First-principles data

- BaAg2 [P6/mmm]: LDA enthalpy of formation -0.2 eV/atom
- C₃NbTiW [#8]: WC (remark: doubtful: it includes the strain energy of another functional's geometry) enthalpy of formation -0.2 eV/atom
- Br₆INa [#148]: PET-MAD-S 1.6+D3(BJ) (machine-learned potential) enthalpy of formation -0.6 eV/atom
- Ba₄PbTe₅ [#139]: BLYP (remark: doubtful: it includes the strain energy of another functional's geometry) enthalpy of formation -1.6 eV/atom
- Cd3In2O6 [R3m]: WC (remark: doubtful: it includes the strain energy of another functional's geometry) enthalpy of formation -1.3 eV/atom
- HfNbO₆Pb₂ [#160]: GGA-PBEsol enthalpy of formation -2.3 eV/atom
- Ga2Al2BAs5 [R3m]: rev-vdW-DF2 (remark: doubtful: it includes the strain energy of another functional's geometry) enthalpy of formation -0.2 eV/atom
- B₂Co₂Mo [#139]: WC enthalpy of formation -0.4 eV/atom